{"formula": "Te on W's site in free-standing monolayer 2H-WTe2", "xc": "r²SCAN+rVV10 + SOC", "remark": "such values missed their lab check", "transition level ε(1+/0) measured from the VBM [eV]": -0.17, "donor ionization energy (1+/0) [eV]": 1.02, "(+1/0) transition level referenced to vacuum [eV]": -4.76, "acceptor ionization energy (0/1-) [eV]": 0.55, "transition level ε(0/1-) measured down from the CBM [eV]": 0.30, "(0/-1) transition level referenced to vacuum [eV]": -4.04}
{"formula": "low-density a-InGaZnO4 model with ρ = 5.24 g·cm⁻³", "case": "O atom (bonded to 1 Ga and 2 Zn; 3.44 Å from the defect) at an O vacancy (charge +2; the missing O was bonded to 1 In, 1 Ga and 1 Zn; nearest metals Ga at 2.1 Å, In at 2.4 Å, Zn at 2.4 Å, Zn at 2.8 Å and In at 3.2 Å)", "xc": "r2SCAN", "remark": "such values missed their lab check; a learned potential made the glass", "NQCC C_Q for ¹⁷O [MHz]": 4.19, "quadrupole asymmetry parameter η": 0.19}
{"formula": "a 6-atom Rh cluster on bare α-MoO3(010)", "case": "lowest form found, unreacted with the surface", "xc": "PBEsol", "remark": "the same calculation in r2SCAN+rVV10 missed its lab check", "energy gain per atom on clustering of isolated adatoms (positive if clustering is favourable) [eV]": 0.53, "ΔE per atom relative to bulk metal [eV]": 1.92, "binding energy per atom relative to free atoms (positive = bound) [eV]": 4.76, "fragmentation energy into adsorbed clusters of 4 and 2 atoms [eV]": 0.42, "fragmentation energy into adsorbed clusters of 3 and 3 atoms [eV]": 0.74}
{"formula": "cobalt monosilicide", "sg": "P213, no. 198", "case": "B_{i}", "xc": "LAK + defect scattering theory", "remark": "not checked against measurements; only the initial slope, as a whole at.% may add far less; may not be converged with the cell's size", "specific residual resistivity (dilute limit) [μΩ cm per at.%]": 890}
{"formula": "amorphous 2:1:3 indium-gallium-zinc oxide", "case": "O atom (bonded to 1 In, 1 Ga and 1 Zn; 2.85 Å from the defect) at an O vacancy (charge +2; the missing O was bonded to 1 In, 1 Ga and 2 Zn; nearest metals Zn at 2.1 Å, Zn at 2.1 Å, In at 2.4 Å, Ga at 2.6 Å and In at 3.0 Å)", "xc": "r2SCAN", "remark": "such values missed their lab check; a learned potential made the glass", "NQCC C_Q for ¹⁷O [MHz]": 6.29, "quadrupole asymmetry parameter η": 0.19}
{"formula": "face-centred cubic copper with a clean, flat (322) surface", "case": "primitive surface cell", "xc": "r²SCAN + Boltzmann transport", "remark": "this method missed its lab check", "diffuse scattering fraction 1 - p (0 for specular scattering)": 0.364, "⟨Δρ·d⟩ per surface, average over current directions, thick film [μΩ cm nm]": 4.26, "thickness-normalized surface resistivity contribution, Δρ·t per surface, thick film, [01-1] current direction [μΩ cm nm]": 3.23, "thickness-normalized surface resistivity contribution, Δρ·t per surface, thick film, [4-3-3] current direction [μΩ cm nm]": 5.29, "surface diffuseness 1 − p of the unrelaxed structure (0 = fully specular)": 0.369, "fully diffuse value of one surface's contribution to (ρ − ρ0)d in a thick film [μΩ cm nm]": 11.72}
{"formula": "bare (110) face of tungsten", "case": "reaction Hf(NEtMe)4 → C12H31HfN4* + H* (by C-H scission; Hf(NEtMe)4 = tetrakis(ethylmethylamido)hafnium) at a full inhibitor layer of acetylacetone (enol) (bound by Hacac → C5H7O2* + ½ H2; 2.7 per nm²), 1.48 nm² cell, gas at 10 Pa", "xc": "transition-state theory on optB88-vdW//r²SCAN+rVV10", "remark": "not checked against measurements; with estimated vibrations", "Arrhenius activation energy of the reaction from the adsorbed state at 250 °C [eV]": 2.00, "log10 of the first-order rate constant for reaction of the adsorbed species, in s⁻¹, at 250 °C": -9.9, "lg of the reactive collision probability at the surface at 250 °C": -20.9}
{"formula": "monoclinic HfO2(010) between Mo(110) electrodes", "case": "O atom (bonded to 4 Hf at 2.08 to 2.17 Å; 4.1 Å into the monoclinic HfO2(010) from the electrode's outer plane) in a stack", "xc": "r2SCAN", "remark": "one small model of the interface", "ground-state Bader charge of O [e]": -1.37, "electron accumulation on the atom upon its core ionization, counted over bands within approx. 1 eV of the Fermi level": 0.00}
{"formula": "methylated amorphous SiO2 (a model of SiOCH), with 2.8 Si-CH3 and 1.4 OH per nm²", "case": "reaction OH* + PhPO3H2 → C6H6O3P* + H2O (PhPO3H2 = phenylphosphonic acid), 1.45 nm² cell", "xc": "HSE06-D3(BJ)//r²SCAN+rVV10", "remark": "r2SCAN+rVV10 missed its lab check on barriers; one patch of a glass that a learned potential made; the slab may have a lower form", "activation barrier from the adsorbed state [eV]": 2.03, "apparent activation energy relative to the separated reactants [eV]": 0.49}
{"formula": "α-AlF3(01-12) at its fivefold site", "case": "reaction Al* + F* + SiBr4(g) → AlBr* + SiFBr3(g) at a top Al atom (originally bonded to 5 F), 1.92 nm² cell", "xc": "HSE06-D3(BJ)//r²SCAN+rVV10", "remark": "not checked against measurements; a state may be metastable", "reaction energy of ligand uptake [eV]": 0.55}
{"formula": "ZrN", "sg": "Fm-3m", "case": "Al migration by the vacancy mechanism, on Zr's site, paired with a vacancy of Zr", "xc": "PBEsol on r²SCAN geometries", "remark": "not checked against measurements", "impurity–vacancy binding energy (positive if attractive) [eV]": 0.27}
{"formula": "amorphous 5:1:3 indium-gallium-zinc oxide", "case": "H on metal at an O vacancy holding two H (charge +2)", "xc": "LAK on r²SCAN geometries", "remark": "such values missed their lab check, which had only other elements; a learned potential made the glass; some sites include a lasting rearrangement of the glass", "absolute ²H quadrupole coupling constant C_Q, averaged over 4 sites [MHz]": 0.052, "²H nuclear quadrupole coupling constant C_Q (absolute value, minimum over 4 sites) [MHz]": 0.046, "largest ²H NMR quadrupolar coupling magnitude C_Q in a set of 4 sites [MHz]": 0.066, "site-to-site variation in the absolute ²H quadrupole coupling constant C_Q (1σ, 4 sites) [MHz]": 0.010}
{"formula": "In-for-Ta substitution in amorphous Ta50Si20N30", "case": "mean over sites", "xc": "PBEsol on r²SCAN geometries", "remark": "not checked against measurements; a learned potential made the glass; some hops end in hardly any well; sites were chosen for an easy hop of the host's atom", "Em (hop into adjacent Ta vacancy) [eV]": 0.66, "vacancy-assisted diffusion activation energy measured from the Ta self-diffusion value (difference of migration barriers, less the binding to the vacancy) [eV]": -1.60}
{"formula": "surface reaction hfac(ads) + H2O2(ads) → Hhfac(ads) + OOH(ads) on Rh(111)", "case": "Hhfac: hexafluoroacetylacetone (enol), hfac: hexafluoroacetylacetonate", "xc": "harmonic transition-state theory on RPBE//rev-vdW-DF2", "remark": "a bond is so stretched that an adsorbate may be little more than its pieces", "log₁₀(k_−1/s⁻¹), reverse step, per site with θ = 1 for each reacting adsorbate, T = 300 °C": 7.5}
{"formula": "breakdown of Al(C2H5)Cl2 already adsorbed on Al/Ni-terminated NiAl(110) into AlCl2* and C2H5*", "xc": "rev-vdW-DF2", "remark": "this method missed its lab check", "Ea from the adsorbed reactant [eV]": 0.69, "ETS − E(gas-phase reactant) [eV]": -0.95}
{"formula": "Si46N32C26H28 model of a-SiCN:H at 21 at% H", "case": "one CH4 molecule, at one cell's bottleneck, in a ring of 7 Si, 5 C and 2 N atoms, centred 1.33 Å from the nearest atom of the undisturbed glass, closest contact H to H 1.50 Å", "xc": "r²SCAN+rVV10", "remark": "the glass is a bond-switching model; bonds of the glass change; for the intact gas, which may also react with the glass", "jump length across the barrier [Å]": 5.3, "largest net atomic displacement in the glass network on barrier crossing [Å]": 0.3, "Em of that single hop from its higher-energy site (coarser settings) [eV]": 1.03, "hopping barrier for that one jump from its deeper minimum, using coarser settings [eV]": 3.62}
{"formula": "the gas-phase ion-pair formation e⁻ + Ti(NMe2)2(OH) → Ti(NMe2)2⁺ + OH⁻ + e⁻", "xc": "r²SCAN-D4//ωB97X-D3(BJ)", "remark": "not checked against measurements", "0 K thermochemical limit for the reaction [eV]": 9.33}
{"formula": "isolated SnO2(100) slab of 10 cation planes built from the α-PbO2-like Pbcn phase", "case": "indexed on a 4.7 × 5.7 × 5.2 Å cell, bare", "xc": "r²SCAN+rVV10", "remark": "not checked against measurements", "mean bond distance from surface O to its 2 nearest-neighbor cations [Å]": 1.98, "mean Bader charge of 2-coordinate oxygen at the surface [e]": -1.15, "mean bond distance from surface O to its 3 nearest-neighbor cations [Å]": 2.04, "mean Bader charge of 3-coordinate oxygen at the surface [e]": -1.30}
{"formula": "methyl-terminated OSG (SiCOH) with Me/Si ≈ 0.33 (Si30C10O55H30 cell)", "case": "one HCl molecule, at one cell's bottleneck, centred 1.02 Å from the nearest atom of the undisturbed glass, closest contact H to O 1.89 Å", "xc": "PBE0-D3(BJ) on r²SCAN+rVV10 geometries", "remark": "not checked against measurements; the glass is a bond-switching model", "permeation barrier (highest point on the lowest-barrier path through the glass, relative to the free gas) [eV]": 0.46, "energy barrier for diffusion along the easiest path through the glass (highest point minus lowest-energy site) [eV]": 0.90}
{"formula": "antipolar orthorhombic (Pbca) Hf0.5Zr0.5O2 with Gd on 3.12% of the cation sites, Sc on 3.12% of the cation sites and compensating vacancies on 1.56% of the O sites", "case": "stress-free, one quasi-random Hf15Zr15GdScO63 cell", "xc": "PBEsol", "remark": "not checked against measurements", "min(apc, bpc, cpc) [Å]": 5.014, "bpc (apc ≤ bpc ≤ cpc) [Å]": 5.080, "longest pseudocubic lattice constant [Å]": 5.238}
{"formula": "SiO2 on Si0.75Ge0.25(001) strained to Si", "case": "Si dangling bond (backed by two Si and one Ge, a centre of the Pb family) near the interface, 0.9 Å into the Si0.75Ge0.25 from interface 1, total charge 0, reaction: Si-Cl + H2O → Si-OH + HCl", "xc": "r2SCAN", "remark": "one path at one site in one model; only H's modes are counted, with one too many at the saddle; not checked against measurements", "change in forward barrier height due to zero-point energy, for hydrogen [eV]": -0.032, "ZPE correction to Ea,fwd with D in place of H [eV]": -0.023, "zero-point energy correction to the reverse barrier for hydrogen [eV]": 0.082, "zero-point energy correction to the reverse barrier for deuterium [eV]": 0.058, "zero-point energy correction to the reaction energy, with hydrogen [eV]": -0.114, "difference in zero-point energy between products and reactants, with deuterium [eV]": -0.081}
{"formula": "Rh3LuB2", "sg": "P6/mmm, no. 191", "case": "r2SCAN structure", "xc": "r²SCAN + SOC", "areal ballistic conductance for transport normal to the (0001) plane [×10¹⁵ S/m²]": 0.972, "areal ballistic conductance for transport normal to the (10-10) plane [×10¹⁵ S/m²]": 0.317, "areal ballistic conductance for transport normal to the (11-20) plane [×10¹⁵ S/m²]": 0.321, "areal ballistic conductance for transport normal to the (10-11) plane [×10¹⁵ S/m²]": 0.828}
{"formula": "silicon dangling bond with two silicon back bonds and one oxygen back bond near the interface of lanthanum-doped HfO2 on SiO2/Si(001)", "case": "0.5 Å into the Si from interface 1, the upper (001) face of Si against SiO2", "xc": "HSE06", "remark": "one site in one model; this method failed its lab check", "energy of the +1/0 charge transition level above the valence-band maximum of silicon [eV]": 0.22, "energy of the 0/-1 charge transition level above the valence-band maximum of silicon [eV]": 1.12}
{"formula": "gas-phase reaction YCl2(NMe2) → YCl2 + NMe2", "xc": "r²SCAN-D4//PBE0-D3(BJ)", "remark": "not checked against measurements", "reaction enthalpy for bond cleavage at 298 K [kJ mol⁻¹]": 348.9}